DFT results

CoPtCu₃ (Cm) was studied in PBEsol+DMFT, where its computed electronic band gap equals 0.00 eV.
a (0001)-oriented Ir surface (P6₃/mmc) (6.6-Å-thick slab) was studied in r²SCAN+SOC, where its computed electronic band gap equals 0.00 eV. In experiments on bulk Ir (phase not stated), the band gap is 0 eV (metallic, no gap).